Computed values

With ωB97X-D3(BJ), we obtain for the transition state of the gas-phase protolysis Ti(N(CH3)2)4 + H2O2 → Ti(N(CH3)2)3(OOH) + HN(CH3)2 (singlet path) a breaking Ti–N bond length of 2.08 Å, a Mayer bond order of the breaking Ti–N bond of 0.67, a breaking H–O bond length of 1.25 Å, a Mayer bond order of the breaking H–O bond of 0.52, a Ti···O separation in the nascent bond of 2.29 Å and a forming-bond Ti-O Mayer BO of 0.51.
With PBEsol, we obtain for random substitution of ruthenium by argon in ruthenium aluminide (Pm-3m, No. 221) (c = 6.1/100 per lattice site, or 12% relative to Ru sites only) (remark: many defects may have changed form on relaxing) a ρ of 7.17 g/cm³ and a volume change relative to the perfect crystal with the same number of lattice sites (uncertainty at least 0.5 percentage points) of 5.8 %.